DFT results

With r2SCAN, we obtain for interstitial O in Mo2C (Pbcn) (another low site, O next to 6 Mo and 2 C, 2.04 Å from the nearest ideal Mo site) a shortest O-Mo interatomic distance of 2.09 Å and a shortest O-C interatomic distance of 2.49 Å.